Simulation summary

compound, space group, method, result
cubic K6CdBr8, #225, r2SCAN+rVV10, mean Bader charge (K) 0.84 e; mean Bader charge (Cd) 1.10 e; mean Bader charge (Br) -0.77 e
Ge19P4Br4 clathrate, -, DFT-r2SCAN, mean Bader charge (Ge) 0.26 e; mean Bader charge (P) -0.59 e; mean Bader charge (Br) -0.66 e
cubic NbNi4Pd, #216, DFT-r2SCAN, mean Bader charge (Nb) 1.45 e; mean Bader charge (Ni) -0.24 e; mean Bader charge (Pd) -0.50 e
orthorhombic Ag5PTe4Br2, #38, r2SCAN+rVV10, mean Bader charge (Ag) 0.28 e; mean Bader charge (P) -0.22 e; mean Bader charge (Te) -0.03 e; mean Bader charge (Br) -0.54 e
monoclinic Tl3YbCl6, #14, r2SCAN+rVV10, mean Bader charge (Tl) 0.77 e; mean Bader charge (Yb) 2.04 e; mean Bader charge (Cl) -0.72 e
rhombohedral BaLa2Ni9, #166, DFT-r2SCAN, mean Bader charge (Ba) 1.04 e; mean Bader charge (La) 1.20 e; mean Bader charge (Ni) -0.38 e
tetragonal NaCa2C3H, #127, DFT-r2SCAN, mean Bader charge (Na) 0.79 e; mean Bader charge (Ca) 1.45 e; mean Bader charge (C) -0.98 e; mean Bader charge (H) -0.76 e
Cs4CdF6, R-3c, DFT-r2SCAN, mean Bader charge (Cs) 0.90 e; mean Bader charge (Cd) 1.44 e; mean Bader charge (F) -0.84 e
CaO2, Immm, DFT-r2SCAN, mean Bader charge (Ca) 1.61 e; mean Bader charge (O) -0.80 e
tetragonal CaHf(AsO4)2, #119, DFT-r2SCAN, mean Bader charge (Ca) 1.63 e; mean Bader charge (Hf) 2.83 e; mean Bader charge (As) 2.85 e; mean Bader charge (O) -1.27 e
rhombohedral Ni3Ir2, #166, DFT-r2SCAN, mean Bader charge (Ni) 0.20 e; mean Bader charge (Ir) -0.29 e
tetragonal Ba3Ir2Zn7, #139, DFT-r2SCAN, mean Bader charge (Ba) 1.28 e; mean Bader charge (Ir) -1.42 e; mean Bader charge (Zn) -0.14 e
tetragonal Sr3Ca12Ag, #123, DFT-r2SCAN, mean Bader charge (Sr) 0.85 e; mean Bader charge (Ca) 0.01 e; mean Bader charge (Ag) -2.71 e
rhombohedral ScNbAs2, #160, DFT-r2SCAN, mean Bader charge (Sc) 1.61 e; mean Bader charge (Nb) 1.22 e; mean Bader charge (As) -1.42 e
monoclinic Rb2NaUCl6, #14, r2SCAN+U, mean Bader charge (Rb) 0.88 e; mean Bader charge (Na) 0.89 e; mean Bader charge (U) 2.12 e; mean Bader charge (Cl) -0.80 e
hexagonal Sc5In3, #193, DFT-r2SCAN, mean Bader charge (Sc) 1.30 e; mean Bader charge (In) -2.17 e